Calculated properties

CsVS₃ (P1̄, no. 2) was studied in MACE-MPA-0 (machine-learned potential) (remark: doubtful: it relaxed to a cell whose proportions differ from the given one's by over 8%), where its bulk modulus equals 22 GPa.
Within GGA-PBEsol, Ca₂Ta₃NbRu₆ (I4mm, no. 107) is found to have a bulk modulus of 152 GPa.
CaTlSbCl6 (P312) was studied in GGA-PBEsol, where its bulk modulus equals 16 GPa.
Mg₆SiCTe₂ (Fm3̄m, no. 225) was studied in GGA-PBEsol, where its bulk modulus equals 57 GPa.